Formula  System  Theory  Remark  log10 of the rate per molecule in s⁻¹ at a co-reactant partial pressure of 100 Pa and 200 °C  log10 of the rate per molecule in s⁻¹ at a co-reactant partial pressure of 100 Pa and 300 °C  log10 of the rate per molecule in s⁻¹ at a co-reactant partial pressure of 100 Pa and 400 °C
gas-phase reaction Ta(NEtMe)5 + H2O → Ta(NEtMe)4(OH) + HNEtMe  -  transition-state theory on PBE0-D3(BJ)  not checked against measurements; the reactants first form a complex; the barrier from the reactants' complex may be much higher  2.0  2.0  2.0
gas-phase reaction MoF5 + NH3 → MoF4(NH2) + HF  -  transition-state theory on ωB97M(2)//PBE0-D3(BJ)  not checked against measurements; the reactants first form a complex; the barrier from the reactants' complex may be much higher  1.8  1.9  1.9
gas-phase reaction ScCp3 + H2O → ScCp2(OH) + CpH  -  transition-state theory on CCSD(T)//PBE0-D3(BJ)  not checked against measurements; the reactants first form a complex; the barrier from the reactants' complex may be much higher  4.2  4.0  3.8
gas-phase reaction Sc(iPr-amd)3 + H2O → Sc(OH)(iPr-amd)2 + HiPr-amd  iPr-amd: N,N'-diisopropylacetamidinato  transition-state theory on r²SCAN-D4//ωB97M-V  not checked against measurements; the saddle lies below the separated products; the reactants first form a complex; the barrier from the reactants' complex may be much higher  3.3  3.0  2.7
gas-phase reaction HfCp2Me2 + NH3 → HfCpMe2(NH2) + CpH  -  transition-state theory on CCSD(T)//PBE0-D3(BJ)  not checked against measurements; the barrier from the reactants' complex may be much higher  -13.6  -10.8  -8.7
gas-phase reaction TiH4 + H2S → TiH3(SH) + H2  -  transition-state theory on CCSD(T)//ωB97M-V  not checked against measurements; the reactants first form a complex; a lower saddle may have been missed; the barrier from the reactants' complex may be much higher; at the collision or kT/h limit  6.9  6.9  6.8
gas-phase reaction GaI3 + NH3 → GaI2(NH2) + HI  -  transition-state theory on CCSD(T)//ωB97M-V  not checked against measurements; the saddle lies below the separated products; the barrier from the reactants' complex may be much higher  -4.5  -3.1  -2.2
gas-phase reaction WF6 + SiH4 → WHF5 + SiH3F  -  transition-state theory on PBE0-D3(BJ)  not checked against measurements  -8.5  -6.4  -5.0
gas-phase reaction Li(Me-amd) + H2O → Li(OH) + HMe-amd  Me-amd: N,N'-dimethylacetamidinato  transition-state theory on CCSD(T)//PBE0-D3(BJ)  not checked against measurements; the saddle lies below the separated products; the reactants first form a complex; the barrier from the reactants' complex may be much higher  3.2  3.9  4.4
gas-phase reaction V(OiPr)4 + H2O → V(OH)(OiPr)3 + iPrOH  -  transition-state theory on ωB97M-V//PBE0-D3(BJ)  not checked against measurements; the saddle lies below the separated products; the barrier from the reactants' complex may be much higher  -0.4  0.1  0.4
the gas-phase reaction BiEt3 + NH3 → BiEt2(NH2) + C2H6  -  transition-state theory on ωB97M-V//PBE0-D3(BJ)  not checked against measurements; the barrier from the reactants' complex may be much higher  -17.8  -14.2  -11.7
gas-phase reaction Ta(NtBu)(NMe2)3 + NH3 → Ta(NtBu)(NH2)(NMe2)2 + HNMe2  -  transition-state theory on ωB97M(2)//PBE0-D3(BJ)  not checked against measurements; the barrier from the reactants' complex may be much higher  -1.2  -0.6  -0.1